First-principles data

Tb$_{2}$B$_{2}$C$_{3}$ (space group #65)
functional: DFT-HSE06
electronic density of states near the Fermi level (within about 0.2 eV): 0.096 states/eV per atom
electron spin polarization in an energy window around E$_{F}$: -35.66 %
maximum local spin moment: 5.988 μ_B

Gd2CoAl4Ge2 (space group I4/mmm)
functional: HSE12s
electronic density of states near the Fermi level (within about 0.2 eV): 0.211 states/eV per atom
electron spin polarization in an energy window around E$_{F}$: -3.74 %
maximum local spin moment: 7.135 μ_B

MgHfZn (space group #129)
functional: DFT-PBEsol
electronic density of states near the Fermi level (within about 0.2 eV): 0.598 states/eV per atom

(110) Hf$_{3}$MnN surface (space group #63), film thickness 9.3 Å
functional: DFT-r2SCAN
remark: doubtful
electronic density of states near the Fermi level (within about 0.2 eV): 0.623 states/eV per atom
electron spin polarization in an energy window around E$_{F}$: -0.78 %
maximum local spin moment: 3.973 μ_B

Rh5Pt2 (space group I4/mmm), (001) surface, 13.4 Å film
functional: DFT-HSE06
electronic density of states near the Fermi level (within about 0.2 eV): 0.870 states/eV per atom

(11-20) HgSbAs surface (space group #156), film thickness 9.9 Å
functional: DFT-PBEsol
electronic density of states near the Fermi level (within about 0.2 eV): 0.113 states/eV per atom

(010) Pd$_{3}$Te$_{2}$ surface (space group #72), film thickness 21.9 Å
functional: DFT-HSE06
electronic density of states near the Fermi level (within about 0.2 eV): 0.481 states/eV per atom

(10-10) BaRh$_{2}$In surface (space group #166), film thickness 8.0 Å
functional: optB88-vdW
electronic density of states near the Fermi level (within about 0.2 eV): 0.802 states/eV per atom

Ba$_{2}$LaAg$_{6}$, (10-10)-oriented slab, film thickness ca. 7 Å, Miller–Bravais indices {11-20} in the hexagonal parent, Hg substitution at the outermost Ag positions
functional: WC
remark: doubtful
electronic density of states near the Fermi level (within about 0.2 eV): 0.904 states/eV per atom

(110) IrCoGe$_{2}$ surface (space group #123), film thickness 6.2 Å
functional: vdW-DF2
electronic density of states near the Fermi level (within about 0.2 eV): 0.834 states/eV per atom
electron spin polarization in an energy window around E$_{F}$: -26.27 %
maximum local spin moment: 0.446 μ_B

BiTeSe4 (space group P2/m), sheet, 1 layer
functional: mTASK
electronic density of states near the Fermi level (within about 0.2 eV): 0.571 states/eV per atom

Ca$_{2}$Pd$_{2}$Bi (space group #15)
functional: BLYP
electronic density of states near the Fermi level (within about 0.2 eV): 0.461 states/eV per atom

(100) IrPtNi$_{2}$Al$_{4}$ surface (space group #107), film thickness 6.1 Å
functional: DFT-PBEsol
electronic density of states near the Fermi level (within about 0.2 eV): 0.506 states/eV per atom

(110) IrRhIn$_{2}$ surface (space group #225), film thickness 4.5 Å
functional: r2SCAN+SOC
remark: doubtful
electronic density of states near the Fermi level (within about 0.2 eV): 0.823 states/eV per atom

BaNiZnAs$_{2}$ (space group #119)
functional: DFT-PBEsol
electronic density of states near the Fermi level (within about 0.2 eV): 0.584 states/eV per atom

(10-11) RuIr$_{4}$ surface (space group #166), film thickness 7.0 Å
functional: DFT-HSE06
electronic density of states near the Fermi level (within about 0.2 eV): 0.755 states/eV per atom

(101) Ag$_{4}$Cu surface (space group #87), film thickness 10.0 Å
functional: HSE12
remark: doubtful
electronic density of states near the Fermi level (within about 0.2 eV): 0.261 states/eV per atom

VPt$_{3}$Zn$_{2}$, (110)-oriented slab, approximately 8 Å in thickness, {110}-oriented in the parent tetragonal frame, nickel in place of the outermost platinum
functional: DFT-r2SCAN
electronic density of states near the Fermi level (within about 0.2 eV): 0.593 states/eV per atom
electron spin polarization in an energy window around E$_{F}$: 11.05 %
maximum local spin moment: 2.350 μ_B

NiAuSnSb, (11-20) film, about 10 Å thick (on the ordered crystal's own axes), with In for the outermost Sn
functional: DFT-r2SCAN
electronic density of states near the Fermi level (within about 0.2 eV): 0.541 states/eV per atom

(010) Y$_{2}$PdAuAl$_{4}$ surface (space group #38), film thickness 8.7 Å
functional: WC
electronic density of states near the Fermi level (within about 0.2 eV): 0.542 states/eV per atom

(101) SrRuGa surface (space group #129), film thickness 11.3 Å
functional: DFT-r2SCAN
electronic density of states near the Fermi level (within about 0.2 eV): 0.496 states/eV per atom

(110) Ti$_{2}$RuAu surface (space group #123), film thickness 4.3 Å
functional: r2SCAN+SOC
electronic density of states near the Fermi level (within about 0.2 eV): 1.028 states/eV per atom

(101) Sc$_{5}$PtAu$_{4}$ surface (space group #123), film thickness 6.6 Å
functional: DFT-PBEsol
electronic density of states near the Fermi level (within about 0.2 eV): 0.833 states/eV per atom

(010) ordered Zr$_{0.5}$Ti$_{0.5}$Si$_{0.5}$Ge$_{0.5}$ surface (space group #6), film thickness 9.2 Å
functional: DFT-PBEsol
electronic density of states near the Fermi level (within about 0.2 eV): 0.421 states/eV per atom